When Tl3TeBr7 (space group Cm) is calculated with r2SCAN+rVV10, the V_zz at the Te nucleus is -1.15 ×10²¹ V/m² and the η_Q(Te) is 0.13.

We ran DFT (r2SCAN) on LaSc2Pd2 (space group I4/mmm) and found that its V_zz at the La nucleus is 3.44 ×10²¹ V/m², its η_Q(La) is 0.00, its magnitude of C_Q(La) is 17.1 MHz, its maximum lanthanum nuclear quadrupole resonance (NQR) frequency is 3.67 MHz, its V_zz at the Sc nucleus is 1.32 ×10²¹ V/m² and its η_Q(Sc) is 0.00.

When Cs2ZnTe2 (space group Ibam) is calculated with r2SCAN+rVV10, the V_zz at the Cs nucleus is -3.79 ×10²¹ V/m², the η_Q(Cs) is 0.89, the magnitude of C_Q(Cs) is 0.314 MHz, the maximum cesium nuclear quadrupole resonance (NQR) frequency is 0.062 MHz, the V_zz at the Zn nucleus is 0.84 ×10²¹ V/m² and the η_Q(Zn) is 1.

When Rb2PaI2Cl4 (space group I4/mmm) is calculated with r2SCAN+rVV10, the V_zz at the Rb nucleus is 1.50 ×10²¹ V/m², the η_Q(Rb) is 0.00, the magnitude of C_Q(Rb) is 4.85 MHz, the maximum rubidium nuclear quadrupole resonance (NQR) frequency is 2.42 MHz, the V_zz at the I nucleus is 5.43 ×10²¹ V/m² and the η_Q(I) is 0.00.